{"formula": "HCHO adsorbed on the α-cristobalite SiO2 (101) surface (4.9 single silanols nm⁻²)", "case": "coverage 0.61 per nm², reacted: CH3O2 (with OH from the surface, on Si)", "xc": "r2SCAN+rVV10", "remark": "this method missed its lab check; other products may be lower", "E_ads for reactive adsorption from the gas phase (negative if exothermic) [eV]": -1.06}
{"formula": "XeF2/AlN(10-10) adsorption system with a bare substrate", "case": "coverage 1.08 per nm², reacted: split into Xe (on Al) and 2 × F (on Al), 2 Xe-F bonds opened", "xc": "r2SCAN+rVV10", "remark": "not checked against measurements", "E_ads for reactive adsorption from the gas phase (negative if exothermic) [eV]": -7.11}
{"formula": "SiCl4 over fluorinated m-HfO2(001) (7.6 F_br per nm²)", "case": "coverage 0.95 per nm², reacted: split into SiCl3 (on Hf and O) and Cl (on Hf), 1 Si-Cl bond opened", "xc": "rev-vdW-DF2//r2SCAN+rVV10", "remark": "not checked against measurements; one of several forms of this termination; the surface is metastable, as it has a lower form; other products may be lower", "E_ads for reactive adsorption from the gas phase (negative if exothermic) [eV]": -1.31}
{"formula": "O3 adsorbed on a β-Si3N4(0001) surface terminated with 6.0 NH2 nm⁻² and 6.0 NH nm⁻²", "case": "coverage 0.67 per nm², reacted: split into O2 (on Si) and NOH2 (with NH2 from the surface, unbound), 1 O-O bond opened", "xc": "RPBE-D3//r2SCAN+rVV10", "remark": "not checked against measurements; other products may be lower", "E_ads for reactive adsorption from the gas phase (negative if exothermic) [eV]": -1.27}
{"formula": "pyridine adsorbed on Si(100)-(2×1), with one F on each dimer atom", "case": "coverage 0.85 per nm², reacted: its N on 1 Si, 1 of its C on 1 Si, inserted into a surface bond, and in the surface 1 Si-Si bond opened", "xc": "RPBE-D3//r2SCAN+rVV10", "remark": "not checked against measurements; other products may be lower", "E_ads for reactive adsorption from the gas phase (negative if exothermic) [eV]": -0.25}
{"formula": "GaMe3 adsorbed on bare Ge(100), with buckled dimers (p(2×2))", "case": "coverage 0.78 per nm², reacted: split into GaC2H6 (on Ge) and CH3 (on Ge), 1 Ga-C bond opened", "xc": "RPBE-D3//r2SCAN+rVV10", "remark": "the same calculation in r2SCAN+rVV10 missed its lab check; other products may be lower", "E_ads for reactive adsorption from the gas phase (negative if exothermic) [eV]": -1.65}
{"formula": "GaMe3 adsorbed on fluorinated β-Ga2O3(010), with 2.9 terminal F and 8.7 bridging F per nm²", "case": "coverage 0.73 per nm², reacted: split into GaC2H6 (on F) and CH3 (on Ga), 1 Ga-C bond opened", "xc": "r2SCAN+rVV10", "remark": "not checked against measurements; the surface is metastable, as it has a lower form; other products may be lower", "E_ads for reactive adsorption from the gas phase (negative if exothermic) [eV]": -2.82}
{"formula": "acetic acid adsorbed on fluorinated bixbyite Y2O3(111), with 3.1 bridging F per nm²", "case": "coverage 0.52 per nm², reacted: split into C2H3O2 (on Y) and H (on O), 1 O-H bond opened", "xc": "RPBE-D3//r2SCAN+rVV10", "remark": "not checked against measurements; other products may be lower", "E_ads for reactive adsorption from the gas phase (negative if exothermic) [eV]": -2.24}